r2SCAN+rVV10 run on OH-terminated m-HfO2(-111) (terminal OH: 2.3 nm⁻², bridging OH: 2.3 nm⁻²), surface O atom (bonded to Hf, and to Hf of the adsorbate; level with the adsorbate-free surface's top heavy atom) beside the adsorbed product of the step O-H* + O-HfI3* → (O)2HfI2* + HI (earlier: HfI4 binds at O-H and loses I as HI), surface coverage 0.76 nm⁻² (remark: the product may have lower forms) finished: bond length O-Hf = 2.02 Å, bond length O-Hf (to the adsorbate) = 1.88 Å
r2SCAN+rVV10 run on α-cristobalite SiO2(101) surface with 4.9 single silanol groups per nm², O atom (in C6H20HfN3O3Zr; bonded to Hf and Zr) of the adsorbed product of the step Hf-O-H* + Zr(NMe2)4 → Hf-O-Zr(NMe2)3* + HNMe2 (earlier: HfCl4 binds at O-H and loses Cl as HCl, then H2O replaces the grafted group's Cl with OH, releasing HCl (three times)), surface coverage 0.61 nm⁻² (remark: the product may have lower forms) finished: bond length O-Hf = 1.92 Å, bond length O-Zr = 2.02 Å, height above the adsorbate-free surface's top heavy atom = 1.9 Å